compound, system, method, distance from Ta to B (the 3 nearest B) [Å], stretching force constant between Ta and B (the 3 nearest B) [eV/Å²], distance from Ta to B (the 4th nearest B) [Å], stretching force constant between Ta and B (the 4th nearest B) [eV/Å²], distance from Ta to As (the 3 nearest As) [Å], stretching force constant between Ta and As (the 3 nearest As) [eV/Å²]
cubic BAs, "Taᵢ center, charge +1", r2SCAN, 2.17, 10.0, 2.33, 9.6, 2.54, 8.0